DFT results

Br-passivated 2×1 Si(100) surface with each dimer atom capped by a single Br, one impact of a neutral 25 eV Br atom, normal incidence, aim point 0.1 Å from the highest-lying Si, line–atom distances 0.77 Å (Br, 2.1 Å above top) and 0.10 Å (Si, at top), 0 K slab, at the peak of the force on the projectile / PBEsol on r2SCAN geometries (remark: not checked against measurements; one trajectory, not a mean) / potential energy referenced to the undisturbed surface and a distant projectile: 9.35 eV
restructured hexagonal La2O3(0001) surface, hydroxylated with OH groups, onto which 5.0 HCl per nm² have been adsorbed, 1.20 nm^2 surface supercell / r2SCAN+rVV10 (remark: a rebuilt layer, which a real surface needn't reach) / highest occupied energy level in the top half of the slab with respect to vacuum: -6.13 eV / lowest unoccupied state in the upper half of the slab, referenced to the vacuum level: -1.50 eV
cubic Zn4SeS3 (space group P-43m, no. 215), Ta dopant on a Zn site, chemically ordered alloy / r2SCAN with HSE06 band edges (remark: spin-orbit coupling matters here, and is left out; less sure for a partly filled d or f shell; the host's gap may be too narrow) / (+2/+1) double donor level above the valence band: 1.16 eV / (+2/+1) double donor level below the conduction band: 1.87 eV
Y,Ta-codoped polar orthorhombic Hf0.5Zr0.5O2 (Pca2₁) with 6.25% Y and 6.25% Ta on the cation sites, in-plane cell vectors of the polar phase's (001) plane scaled by +2% biaxial strain, own orientation of lowest energy, one special quasi-random Hf14Zr14Y2Ta2O64 cell / HSE06 on r2SCAN+rVV10 geometries (remark: not checked against measurements) / HOMO energy relative to the polar Pca2_1 film, anion-aligned: -0.02 eV / conduction band edge relative to that of the polar Pca21 film, with levels aligned at the anions: 0.00 eV
ferroelectric orthorhombic hafnium(IV) oxide, Mg dopant on a Hf site next to a La dopant on a Hf site, charge 0, spin 1/2, about C1 symmetry, nucleus: O with 2 Hf at 2.11 to 2.17 Å and 1 Mg at 2.46 Å, with the most spin / r2SCAN on HSE06 geometries (remark: the electron may be partly the host's own; in a test radical the isotropic part was over 25% off the all-electron value) / ¹⁷O hyperfine coupling (A_xx + A_yy + A_zz)/3: -87.0 MHz / anisotropic ¹⁷O hyperfine coupling constant b (A∥ = a + 2b): -110 MHz
O diffusion along the coherent interface of Cu(111) with two sheets of h-BN, matched at 1:1 surface cells, rotated by 0°, BN strained by 0.7% and 0.7% / rev-vdW-DF2 (remark: the same calculation in r2SCAN missed its lab check; an idealized interface) / energy difference between substitutional O and the most stable state of O there: 1.11 eV / energy of the O interstitial relative to the lowest-energy O configuration there: 0.00 eV
SiH3 adsorbed on Ru(10-15) precovered with 1.8 acac per nm², 1.69 nm² cell, acac: acetylacetonate / rev-vdW-DF2 / d_min(Si–Ru), adsorbate Si to surface Ru: 2.35 Å / d_min(H–Ru), adsorbate H to surface Ru: 1.71 Å / maximum Si-H bond length within the adsorbate: 1.80 Å
hexagonal hafnium metal (space group P63/mmc, no. 194), diffusion of interstitial Cr / RPBE on r2SCAN geometries (remark: not checked against measurements) / solution energy at the highest saddle point, relative to bulk Cr: 2.77 eV